We ran GGA-PBEsol on CdSb2 (space group No. 164) and found that its electronic density of states near the Fermi level (within about 0.2 eV) is 0.411 states/eV per atom, its mean Fermi velocity ⟨v_F⟩ is 8.810 10⁵ m/s, its direction-averaged ω_p is 6.585 eV, its ħω_p,ab is 6.584 eV, its intraband plasma energy for polarisation parallel to the c axis is 6.586 eV and its ρ_0λ averaged over transport directions is 12.21 10⁻¹⁶ Ω m².
We ran GGA-PBEsol on Mo4TaW3 (space group No. 47) (on the lattice of TaNb3Mo4) and found that its electronic density of states near the Fermi level (within about 0.2 eV) is 0.536 states/eV per atom.
When HfZrPd2 (space group Pmmm) is calculated with SCAN+rVV10, the electronic density of states near the Fermi level (within about 0.2 eV) is 0.692 states/eV per atom and the mean Fermi velocity ⟨v_F⟩ is 4.731 10⁵ m/s.
We ran r²SCAN+D3(BJ)-ATM on NbIr3 (space group Pm-3m) and found that its electronic density of states near the Fermi level (within about 0.2 eV) is 0.343 states/eV per atom and its mean Fermi velocity ⟨v_F⟩ is 6.614 10⁵ m/s.